Calculated properties

orthorhombic GaNH₂Te (space group #36) / HSE06+D3 / calculated minimum direct band gap 3.12 eV / mass per unit volume 4.55 g/cc / energy relative to competing phases -30 meV atom⁻¹
monoclinic TiNa₂O₃ (space group #14) / HSE / calculated minimum direct band gap 5.42 eV